Simulation summary

## NaBaSF in P4/nmm
AM05 results
calculated smallest direct gap: 3.273 eV

## ZnAlPSe in R3m
DFT (LDA) results
calculated smallest direct gap: 1.843 eV

## matlockite-type SrFI
r2SCAN0 results
calculated smallest direct gap: 6.588 eV

## PbCO2Cl in C2/m, +2% biaxial strain in the (010) plane, other dimensions held
SCAN results
calculated smallest direct gap: 3.509 eV

## Ba4PbO5 in I4, +3% biaxial strain in the (001) plane
GW (G0W0 from HSE06) results
calculated smallest direct gap: 4.065 eV

## MgCdHg3S5 in R3m, -1.5% biaxial strain in the (10-10) plane
DFT-HSE06 results
calculated smallest direct gap: 1.100 eV

## LiZrIrGe in F-43m
DFT (LDA) results
calculated smallest direct gap: 2.021 eV

## KMgCuS2 in P2/c, at 4.5 GPa
mBJ results
calculated smallest direct gap: 2.541 eV

## NaCd2GaO4 in I-42m, on the lattice of AgCd2GaO4
optB86b-vdW results
calculated smallest direct gap: 1.021 eV

## chalcopyrite ZnSiSb2
r2SCAN+D3(BJ)-ATM results
calculated smallest direct gap: 1.039 eV

## LiZnBO3 in P-1
M06-2X results
calculated smallest direct gap: 8.907 eV

## Ba2AgAuO4 in C2/m
AM05 results
calculated smallest direct gap: 1.101 eV

## Cs2Sn2Cl5I in Amm2, +1% biaxial strain in the (001) plane
WC results
calculated smallest direct gap: 1.370 eV

## Al3BN4 in P-43m, at 3 GPa
DFT-PBEsol results
calculated smallest direct gap: 3.256 eV

## Rb3LaBr6 in C2/m
DFT-HSE06 results
calculated smallest direct gap: 5.587 eV

## BeZn3S2Se2 in Cmm2, +1% biaxial strain in the (001) plane, other dimensions held
DD-PBE0 results
calculated smallest direct gap: 3.297 eV